| Compound | Space group | Case | Theory | Remark | Work function [eV] |
|---|---|---|---|---|---|
| Ge4C | C2/m | (110) surface plane, d_slab = 3.6 Å | DFT (PBEsol) | - | 4.6 |
| NbS2 | R3m | isolated sheet, 2-layer slab | HSE06+D3(BJ) | - | 5.4 |
| MoPd2Ge3 | Pmc21 | (110) surface plane, d_slab = 10.0 Å | DFT (r2SCAN) | - | 4.7 |
| Rh3Sn | I4/mmm | (100) surface plane, d_slab = 5.9 Å | DFT (r2SCAN) | - | 4.7 |
| TiIr2RhAl4 | R-3m | (11-20) surface plane, d_slab = 8.5 Å | DFT (r2SCAN) | not the ground state | 4.6 |
| BaSrPtSi | - | thin film exposing the (11-20) face, ≈11-Å-thick layer with the outermost Ba substituted by La, indices in the ordered crystal's lattice basis | DFT (r2SCAN) | - | 2.9 |
| PtPd3Ni4 | I4/mmm | (100) surface, 3.8 Å film | DFT (r2SCAN) | - | 4.9 |
| TaIr2Cu | I4/mmm | (100) surface, 5.9 Å film | DFT (r2SCAN) | - | 4.8 |
| ScHfNi | Pnma | (001) surface, 15.3 Å film | hybrid DFT (HSE06) | - | 2.9 |
| CoCu4Al5 | C2/m | (010) surface plane, d_slab = 4.0 Å | DFT (PBEsol) | - | 4.6 |
| ScCrAs2 | R-3m | (11-20) surface, 3.8 Å film | DFT (LDA) | - | 4.3 |
| Fe3Si | P63/mmc | (0001) surface plane, d_slab = 8.1 Å | v2-sregTM | - | 4.9 |
| AgCuNiSn | Ama2 | (010) surface plane, d_slab = 8.9 Å | DFT (PBEsol) | - | 4.5 |
| FeCo5Zn2 | I4/mmm | (100) surface plane, d_slab = 7.9 Å | DFT (r2SCAN) | - | 4.8 |
| MgYPdAu | - | thin film exposing the (110) face, approx. thickness 12 Å, Zn instead of the outermost Au | DFT (r2SCAN) | - | 3.4 |
| Ti2VC2 | C2/m | (001) surface, 16.6 Å film | hybrid DFT (HSE06) | - | 2.6 |
| CrPd3Cu3 | - | thin film exposing the (0001) face, ≈11-Å-thick layer with the outermost Cr substituted by Mn, indices in the ordered crystal's lattice basis | DFT (PBEsol) | - | 4.9 |
| YPt2Si | Pnma | (100) surface plane, d_slab = 7.3 Å | DFT (LDA) | - | 5.1 |
| ScNiAl2 | Cmcm | (001) surface plane, d_slab = 16.6 Å | DFT (LDA) | - | 4.2 |
| TiV3 | Cmcm | (001) surface, 6.3 Å film | MVS | - | 4.8 |
| Ta2V2CN3 | P3m1 | (11-20) surface, 7.8 Å film | DFT (r2SCAN) | - | 3.9 |
| rock-salt CrN | - | (001) surface plane, d_slab = 18.2 Å | HSE03 | not the ground state; doubtful: this k-mesh is coarse for a metal | 4.0 |
| U2Pt2In | P4/mbm | (100) surface, 11.5 Å film | DFT (r2SCAN) | not the ground state | 3.3 |
| Ta4In | C2/m | (100) surface plane, d_slab = 20.3 Å | r2SCAN+SOC | - | 4.3 |
| In2SbTe | P4/mmm | (110) surface plane, d_slab = 6.1 Å | MS-B86bl | - | 4.5 |
| BaAgZn2 | R3m | (11-20) surface plane, d_slab = 11.2 Å | DFT (r2SCAN) | - | 3.0 |
| Zr3Ni4Si2 | P-62m | (10-10) surface, 21.8 Å film | vdW-DF3-opt1 | - | 4.0 |
| CaMg4Au2 | P42/mnm | (001) surface plane, d_slab = 8.9 Å | DFT (PBEsol) | - | 3.6 |
| RuAl8 | - | thin film exposing the (100) face, parent-cubic {110} orientation, thickness of about 13 Å, with replacement of the outermost aluminum by cobalt | DFT (PBEsol) | - | 4.7 |
| MnNiSn | P63/mmc | (10-10) surface plane, d_slab = 11.2 Å | DFT (LDA) | - | 4.8 |
| Sc3ZnAl2 | P4/mmm | (101) surface plane, d_slab = 12.5 Å | DFT (LDA) | - | 3.8 |
| VWGeSi3 | P4mm | (110) surface plane, d_slab = 6.8 Å | DFT (r2SCAN) | - | 4.3 |